Computed values

Task: estimate the DFT (r2SCAN) result for Ga at the Σ7 (321)[-111] STGB of bcc Mo (replacing the most tightly squeezed molybdenum atom, one solute atom for every 0.93 nm²) (remark: this method missed its lab check).
Answer: impurity segregation energy with respect to the substitutional position in bulk Mo (negative = attractive) -0.70 eV